DFT results

Within r2SCAN+rVV10, NiMnTe2 [P2_1/c] is found to have a Ni 3d electron count per atom (filled states) of 8.9, a DOS-weighted average of E − E_F over occupied Ni 3d states of -2.00 eV, a Mn 3d electron count per atom (filled states) of 5.6, a DOS-weighted average of E − E_F over occupied Mn 3d states of -3.25 eV, a Te 5s electron count per atom (filled states) of 1.9 and a DOS-weighted average of E − E_F over occupied Te 5s states of -11.69 eV.

Within r²SCAN, MgAg2Au8 [C2/m] is found to have an Ag 4d electron count per atom (filled states) of 9.9, a DOS-weighted average of E − E_F over occupied Ag 4d states of -4.58 eV, an Au 5d electron count per atom (filled states) of 9.8 and a DOS-weighted average of E − E_F over occupied Au 5d states of -4.44 eV.

C9H15N5O3 [P-1] was studied in r2SCAN+rVV10, where its C 2p electron count per atom (filled states) equals 2.6, its occupied C 2p band center relative to the valence band maximum equals -6.06 eV, its H 1s electron count per atom (filled states) equals 0.6, its occupied H 1s band center relative to the valence band maximum equals -6.25 eV, its O 2p electron count per atom (filled states) equals 4.7 and its occupied O 2p band center relative to the valence band maximum equals -4.08 eV.

Within r2SCAN+rVV10, C5H14Cl2N2O3Pt [P-1] is found to have a C 2p electron count per atom (filled states) of 2.9, an occupied C 2p band center relative to the valence band maximum of -5.16 eV, an O 2p electron count per atom (filled states) of 4.7, an occupied O 2p band center relative to the valence band maximum of -4.87 eV, a Cl 3p electron count per atom (filled states) of 5.5 and an occupied Cl 3p band center relative to the valence band maximum of -2.43 eV.